DFT results

When Ni2ZrSnO6 in R3 (spins ferromagnetic) is calculated with PBEsol+SOC, the largest local magnetic moment (spin contribution) is 1.541 Bohr magnetons and the magnitude of the largest atomic orbital magnetic moment is 0.134 Bohr magnetons.